SrRu₂S₅ [Pmn2₁]
functional: DFT (r2SCAN)
ρ: 5.14 g/cm3
energy relative to competing phases: 99 meV atom⁻¹
atomisation energy per atom: 4.69 eV atom⁻¹

GeSb₂O₇ [P4₂/m]
functional: r²SCAN+rVV10
ρ: 6.19 g/cm3
energy relative to competing phases: 38 meV atom⁻¹
atomisation energy per atom: 4.54 eV atom⁻¹

Cd₂Ga₃P₃Se₂ [P2₁]
functional: r²SCAN+rVV10
ρ: 4.92 g/cm3
energy relative to competing phases: 38 meV atom⁻¹
atomisation energy per atom: 3.34 eV atom⁻¹

CoNiGaAs [Pmn21]
functional: DFT (r2SCAN)
ρ: 8.24 g/cm3
energy relative to competing phases: 61 meV atom⁻¹
atomisation energy per atom: 4.02 eV atom⁻¹
density of states at the Fermi level: 0.25 per eV per atom

Zn₂Al₂PN₅ [Pna2₁]
functional: r²SCAN+rVV10
ρ: 4.58 g/cm3
energy relative to competing phases: -27 meV atom⁻¹
atomisation energy per atom: 4.90 eV atom⁻¹

VCrGe₂ [C2/m]
functional: DFT (r2SCAN)
ρ: 6.61 g/cm3
energy relative to competing phases: 49 meV atom⁻¹
atomisation energy per atom: 4.10 eV atom⁻¹
density of states at the Fermi level: 0.34 per eV per atom

MoCoPd3P5 [P2]
functional: r²SCAN+rVV10
ρ: 6.83 g/cm3
energy relative to competing phases: 153 meV atom⁻¹
atomisation energy per atom: 4.62 eV atom⁻¹
density of states at the Fermi level: 0.30 per eV per atom

chalcopyrite LiGaTe2 [I-42d]
functional: r²SCAN+rVV10
ρ: 4.67 g/cm3
atomisation energy per atom: 3.13 eV atom⁻¹

Tb₃Cr₃Te₄ [P4mm]
functional: DFT (r2SCAN)
ρ: 7.65 g/cm3
energy relative to competing phases: 389 meV atom⁻¹
density of states at the Fermi level: 0.41 per eV per atom

ScOBr (scandium oxide bromide) [P2₁3]
functional: r²SCAN+D4
ρ: 4.79 g/cm3
energy relative to competing phases: 211 meV atom⁻¹

LaIn₃O₆ [P2₁/c]
functional: DFT (r2SCAN)
ρ: 6.98 g/cm3
energy relative to competing phases: 22 meV atom⁻¹
atomisation energy per atom: 5.12 eV atom⁻¹

Na₃V₅O₁₂ [P1̄]
functional: r²SCAN+U
ρ: 3.64 g/cm3
energy relative to competing phases: -26 meV atom⁻¹

Sc2FeNi4AlB2 [P4/mbm]
functional: DFT (r2SCAN)
ρ: 6.25 g/cm3
energy relative to competing phases: 51 meV atom⁻¹
atomisation energy per atom: 5.27 eV atom⁻¹
density of states at the Fermi level: 0.50 per eV per atom

PbSi6 [R-3]
functional: DFT (r2SCAN)
ρ: 4.01 g/cm3
energy relative to competing phases: 155 meV atom⁻¹
atomisation energy per atom: 4.25 eV atom⁻¹

Pd₃C₂ [P1̄]
functional: DFT (r2SCAN)
ρ: 8.70 g/cm3
energy relative to competing phases: 97 meV atom⁻¹
atomisation energy per atom: 5.41 eV atom⁻¹
density of states at the Fermi level: 0.83 per eV per atom

Y4As2Se3 [C2/m]
functional: r²SCAN+rVV10
ρ: 5.13 g/cm3
energy relative to competing phases: 7 meV atom⁻¹
atomisation energy per atom: 5.54 eV atom⁻¹

La3Pt2Au4 [P-62m]
functional: DFT (r2SCAN)
ρ: 12.76 g/cm3
energy relative to competing phases: -24 meV atom⁻¹
atomisation energy per atom: 5.11 eV atom⁻¹
density of states at the Fermi level: 0.48 per eV per atom

Sr₂LaScO₅ [C2]
functional: DFT (r2SCAN)
ρ: 5.23 g/cm3
energy relative to competing phases: 41 meV atom⁻¹
atomisation energy per atom: 6.27 eV atom⁻¹

PdIn₂GeTe₅ [P31m]
functional: r²SCAN+rVV10
ρ: 6.21 g/cm3
energy relative to competing phases: 73 meV atom⁻¹
atomisation energy per atom: 3.21 eV atom⁻¹
density of states at the Fermi level: 0.11 per eV per atom

Y₂ZnNiSe₅ [P4̄m2]
functional: r²SCAN+rVV10
ρ: 5.56 g/cm3
energy relative to competing phases: 62 meV atom⁻¹
atomisation energy per atom: 4.62 eV atom⁻¹
density of states at the Fermi level: 0.21 per eV per atom

CuO (copper monoxide) [P4₂/mmc]
functional: r²SCAN+U
ρ: 6.11 g/cm3
energy relative to competing phases: 9 meV atom⁻¹
expt.: CuO (C2/c): density = 6.49 g/cm³

Mn₂Ir [I4₁/amd]
functional: DFT (r2SCAN)
ρ: 12.14 g/cm3
energy relative to competing phases: -14 meV atom⁻¹
atomisation energy per atom: 4.94 eV atom⁻¹
density of states at the Fermi level: 0.57 per eV per atom

LiFeGe [P2₁/m]
functional: DFT (r2SCAN)
ρ: 5.15 g/cm3
energy relative to competing phases: 72 meV atom⁻¹
atomisation energy per atom: 3.53 eV atom⁻¹
density of states at the Fermi level: 0.25 per eV per atom

Yb₂MoN₄ [P2₁/c]
functional: DFT (r2SCAN)
ρ: 8.30 g/cm3
energy relative to competing phases: 53 meV atom⁻¹
atomisation energy per atom: 5.19 eV atom⁻¹
density of states at the Fermi level: 0.42 per eV per atom